Simulation summary

According to DFT-PBEsol, ZnCdSn<sub>6</sub>Te<sub>8</sub> (I4/mmm, no. 139) has a volume of 29.5 Å3/atom.
According to DFT-PBEsol, Pb<sub>3</sub>Mg<sub>2</sub>Sn<sub>3</sub>S<sub>8</sub> (Cm, no. 8) has a volume of 22.9 Å3/atom.
At the DFT-PBEsol level, Fe<sub>5</sub>Co<sub>6</sub>Ge (Immm, no. 71) shows a volume of 11.1 Å3/atom.
At the SevenNet-0+D3(BJ) (machine-learned potential) level, CaSn<sub>2</sub>O<sub>3</sub> (Pnma, no. 62) shows a volume of 18.4 Å3/atom.
According to MACE-MPA-0 (machine-learned potential), Au<sub>2</sub>Ag<sub>3</sub> (Immm, no. 71) has a volume of 18.0 Å3/atom.
According to DFT-PBEsol, K<sub>2</sub>AuBr<sub>4</sub> (P4/mmm, no. 123) has a volume of 33.2 Å3/atom.
According to MACE-MPA-0 (machine-learned potential), YAl (Cmcm, no. 63) has a volume of 24.4 Å3/atom.
According to MACE-MPA-0 (machine-learned potential), Sn4Ge6S2TeSe7 (Pm) (remark: doubtful: it relaxed to a cell whose proportions differ from the given one's by over 8%) has a volume of 27.6 Å3/atom.